Q: What does optPBE-vdW give for Ir3Co4Rh in P4mm?
A: The formation energy from the elements is 0.04 eV atom⁻¹.

Q: What does r2SCAN+rVV10 give for C42H24N16S2 in P-1?
A: The formation energy from the elements is 0.13 eV atom⁻¹.

Task: estimate the r2SCAN result for Pt3Cu2 intermetallic in R-3m.
Answer: N(E) within ~0.2 eV of EF 0.758 states/eV per atom

Task: estimate the LDA result for VZrS2Se2 in P-3m1.
Answer: N(E) within ~0.2 eV of EF 0.408 states/eV per atom, spin polarization near the Fermi level 21.30 % and largest local spin magnetic moment μ_spin 0.814 μ_B

Q: What does r2SCAN give for PuNi3 intermetallic in Pm-3m?
A: The calculated energy gap is 0.00 eV.

Q: What does LAK give for NiAuSn8 in C222 (-3% biaxial strain in the (001) plane)?
A: The N(E) within ~0.2 eV of EF is 0.355 states/eV per atom.

Task: estimate the r2SCAN result for Pb2Ge3HgTe6 in C2/m (cell parameters taken from Pb2Sn3HgTe6).
Answer: calculated energy gap 0.00 eV

Q: What does PBEsol give for Pd5Cu4 intermetallic in I4/mmm?
A: The bulk elastic modulus is 188 GPa.